First-principles data

| Crystal | Space group | Case | Theory | Remark | Result |
|---|---|---|---|---|---|
| Hf(NH3)Br4* fragmentation step giving HfBr4* + NH3* on a HfN(100) slab with an Hf/N mixed termination | - | - | harmonic transition-state theory on optB88-vdW//rev-vdW-DF2 | the same calculation in rev-vdW-DF2 missed its lab check on barriers; a stray imaginary mode, so a lower structure may lie near; no saddle was found on the path | log10(k_f/s⁻¹) at 200 °C 5.7; log10(k_f/s⁻¹) at 300 °C 7.7; log10(k_f/s⁻¹) at 400 °C 9.1; log10 of the reverse rate constant in s⁻¹ at 300 °C, per site at unit coverages 7.7 |
| CuAl2 | I4/mcm | free-standing 1.1 nm thick (100) film, 11 atomic layers, both faces Al-terminated and cut 1.09 Å above the next Al layer, with 3.5 O atoms/nm² adsorbed in an ordered layer on the top face | r²SCAN | partly reconstructed from the ideal cut | N(E_F) per atom of the conductor 0.267 states/(eV atom) |
| amorphous InZnO_x (In/Zn = 1/1) | - | O atom (bonded to 3 In and 1 Zn; 3.87 Å from the defect) at an O vacancy (charge 0; the missing O was bonded to 1 In and 3 Zn; nearest metals In at 1.9 Å, Zn at 2.0 Å, Zn at 2.3 Å, Zn at 2.4 Å and In at 2.9 Å) | r²SCAN | such values missed their lab check; a learned potential made the glass; it may ionize in a larger cell | ¹⁷O NMR quadrupolar coupling parameter C_Q -3.10 MHz; EFG asymmetry parameter η 0.89 |
| Ir | Fm-3m | cleavage through a sheet of interstitial C in the (111) plane, 3.91 C per nm² or 1 per 4 primitive cells of the plane, neutral cell, cut between atomic planes 2.22 Å apart | RPBE on rescaled r2SCAN geometries | not checked against measurements | change in relaxed cleavage energy per carbon atom (energy of segregation from the crystal to the cleaved surface, negative means embrittlement) -1.99 eV; change in relaxed work of separation ΔW_sep/W_sep,0 relative to the pure crystal -29.4 %; relaxed cleavage energy (sum over both faces) 2.93 J m⁻² |
| (101) surface of α-cristobalite SiO2 with 4.9 Q³ silanols/nm² | - | band of the bend of CH bonded to two C and Hf (mixed with the C-C stretch of CH bonded to two C and Hf; the 3rd highest in wavenumber of 7 such; 3 modes per cell) at the reacting site after the step O-H* + Hf(MeCp)2Me(OMe) → O-Hf(MeCp)Me(OMe)* + MeCpH, cell covering 1.6 square nanometres | r2SCAN+rVV10 | not checked against measurements; the product may have lower forms | infrared intensity I_⊥ (per cell, field perpendicular to the surface plane) 5.5 km/mol |
| the aqueous cleavage of the Si-O bond of Si(OSiH3)(OH)2-OSiH3 (a cluster model of SiO2) by H3PO4 | - | 1 further explicit water, etchant at 1 mol/L, an alternative to the lowest path found, associative path | ωB97M-V/SMD//B3LYP-D4 | this method missed its lab check; a structure keeps a stray imaginary mode | activation free energy at 25 °C (largest rise from the reactants or any earlier minimum) 82.2 kJ mol⁻¹ |
| amorphous InZnO_x (In/Zn = 1/3) | - | In atom (neighbours O at 2.11, 2.15 and 2.26 Å; H at 1.84 and 1.87 Å; nearest metal In at 3.18 Å; 1.74 Å from the defect) at an O vacancy holding two H (charge 0; as two H on metals; the missing O was bonded to 3 In and 1 Zn; nearest metals In at 1.7 Å, Zn at 2.3 Å, In at 2.4 Å, In at 2.7 Å and In at 3.6 Å) | r²SCAN | such values missed their lab check, which had only other elements; a learned potential made the glass | indium-115 quadrupolar coupling C_Q 235 MHz; EFG asymmetry parameter η 0.66 |
| cubic AuAl2 | Fm-3m | vacancy-mediated migration of zirconium, substitutional on the Al site, paired with V_Al | PBEsol on r2SCAN geometries | the same calculation in r2SCAN missed its lab check | diffusion activation energy at constant vacancy concentration 0.66 eV |
| O-site N near the a-HfO2/a-SiO2 interface | - | site with 1 Hf and 1 Si neighbors in amorphous HfO2, 0.7 Å away from interface 1 | TASK | one site in one model; the glass itself may hold the carrier; the same calculation in HSE06 missed its lab check | ε(+1/-1) − E_VBM, a-HfO2 0.89 eV |
| amorphous Ga-Zn oxide (Ga:Zn = 2:1) | - | O atom (neighbours Ga at 1.87 Å (which has 4 O), Ga at 1.89 Å (4 O), Ga at 2.15 Å (5 O)), defect-free, quenched sample 5, 1 eV broadening, energy scale calibrated to ZnO's measured peak | LAK with a full core hole on r2SCAN geometries | not checked against measurements; a learned potential made the glass | O K-edge XAS peak cross-section (1st of 2 peaks) 1.16 Mb; O K-edge absorption cross section at the 2nd of 2 peaks 0.88 Mb |
| gaseous AlH2(NEtMe) | - | name: (ethylmethylamido)dihydridoaluminium | binary-encounter-Bethe (BEB) theory on G0W0 levels//ωB97X-D3(BJ) | not checked against measurements | electron collisional ionisation rate coefficient in a Maxwellian plasma with kT_e = 2 eV 4.3e-16 m³/s; electron collisional ionisation rate coefficient in a Maxwellian plasma with kT_e = 3 eV 3.4e-15 m³/s; electron collisional ionisation rate coefficient in a Maxwellian plasma with kT_e = 5 eV 2.2e-14 m³/s; electron collisional ionisation rate coefficient in a Maxwellian plasma with kT_e = 10 eV 1.1e-13 m³/s |
| 4H-SiC | - | defect pair of a substitutional magnesium impurity at the silicon site and a fluorine interstitial defect (Mg_Si–F_i), 4H polytype, charge -1, C1 but nearly Cs symmetry, local vibrational mode: the 3rd highest of 6 found about its light atoms, mostly of atoms other than the defect's F and Mg | PBEsol at r2SCAN's lattice | the structure changed as it relaxed; further local modes may be missing; may lie within the host's longitudinal optical band | harmonic frequency 963 cm-1 |
| elementary step MoCl5* + B* ⟶ MoCl4* + BCl* on B-precovered Mo(321) at 16.2 B per nm² | - | 1.11 nm² of surface per periodic cell | RPBE//rev-vdW-DF2 | the search may have missed a lower arrangement of the layer; the clean surface was searched harder than the layer | transition-state energy relative to that on the clean surface, both referenced to the gas phase 2.52 eV |
| OH-terminated β-Ga2O3(010) with 5.8 terminal and 5.8 bridging hydroxyls per nm² | - | surface O atom (bonded to 2 Ga, and to Zr of the adsorbate; 1.7 Å below the adsorbate-free surface's top heavy atom) beside the adsorbed product of the step O-H* + ZrCl4 → O-ZrCl3* + HCl, θ = 0.73 nm⁻² | r2SCAN on r2SCAN+rVV10 geometries | the product may have lower forms | Bader effective charge of oxygen in the ground state -1.29 e; final-state Bader charge of O, including the core-hole charge -0.78 e |
| rutile GeO2 | - | defect pair of a substitutional aluminum impurity at the germanium site and a hydrogen interstitial defect (Al_Ge–H_i), charge 0, C1 symmetry, local vibrational mode: the 3rd highest of 4, a bend or wag of H across its bond to O | PBEsol at r2SCAN's lattice | may lie within the host's longitudinal optical band | harmonic frequency 882 cm-1 |
| amorphous GaZnO_x (Ga/Zn = 5/1) | - | O atom (bonded to 2 Ga and 1 Zn at 1.81 to 2.02 Å), quenched structure 5, no defects | r2SCAN with semicore states | such values missed their lab check; a learned potential made the glass | ¹⁷O NMR quadrupolar coupling parameter C_Q 5.31 MHz |
| a single Co adatom on Ti(0001) under 3% of biaxial compression | - | - | PBEsol | probably depends on the cell's size; the program warned about an electronic state; functionals disagree on its spin; the clean slab's structure differs between functionals | nearest-neighbour distance to Ti at the preferred adsorption site 2.26 Å; vertical distance above the outermost atom of the clean surface, at the minimum-energy site 1.14 Å; unsigned Hirshfeld spin moment of the adatom in its ground-state adsorption site 0.00 μB |
| monoclinic HfO2(010) sandwiched between TiN(001) electrodes with an excess of 7.5 O atoms/nm² | - | N atom (bonded to 4 Ti at 1.97 to 2.21 Å; 2.4 Å from the defect's centre; 0.5 Å into the electrode from the electrode's outer plane) at interstitial F (0.6 Å outside the electrode's outer plane) in a stack | LAK ΔSCF on r2SCAN geometries | atoms' shifts narrowly missed their lab check; one small model of the interface; includes a wider rearrangement of the stack; atoms move off their sites | E_B(N 1s, with defect) − E_B(N 1s, same atom without defect) -0.70 eV |
| wurtzite InN | P63mc | substitutional barium impurity at the indium site (BaIn) | r²SCAN | - | nearest-neighbour distance d_NN of Ba (neighbour: N), charge 0 2.49 Å; Δr(Ba) from the lattice site, q = 0 0.27 Å |
| wurtzite ZnS with Cd on 50% of the cation sites | - | stress-free, one quasi-random Zn24Cd24S48 cell | PBEsol | not checked against measurements | longitudinal wave velocity along the c axis at constant electric displacement 5.06 km/s |
| triclinic ordered GeSe0.25S0.75 | P-1 | substitutional tellurium impurity at the sulfur site (TeS), atomically ordered alloy, substitution at the 2i Wyckoff site, 3 neighbouring Ge atoms, average site–Ge distance 2.43 Å | r2SCAN+rVV10 with HSE06 band edges | - | only stable charge state 0.00 e |
| ZrN | Fm-3m | under a constant hydrostatic tension of 2 GPa, in tension along [111], other stresses relaxed, stress and strain counted from the hydrostatic state | r²SCAN | not checked against measurements; in r2SCAN an instability sets in before the peak | ideal tensile strength (ITS, first local maximum in true stress) 91.1 GPa; ε_eng at peak tensile stress 42.5 % |
| reaction SiH3N(CH3)2* → N(CH3)2* + SiH3* on Si-terminated MnP-type RhSi(011) (axes b < a < c) precovered with 10.1 F per nm² | - | 1.58 nm² of surface per periodic cell | rev-vdW-DF2 | this method missed its lab check on clean surfaces' barriers; the layer has a lower arrangement that the search missed; the barrier may be far too high, as the path may not begin at the reactant's lowest pose; the surface itself rearranges; counts from the reactant's rearranged layer; the top may be too high, as its layer is in a higher form than the reactant's; may include a further rebuilding of the surface; any barrier to entering the layer is left out; only an estimate, as no saddle converged; further bonds break past the saddle | transition-state energy referenced to the vapor-phase reactant -0.65 eV |
| N* on Ru(10-11) | - | 1.5 N/nm², most stable site | rev-vdW-DF2 | this method missed its lab check on pure metals | reaction energy ΔE of NH3(g) → N(ads) + 3/2 H2(g) (ΔE < 0 exothermic) -0.35 eV |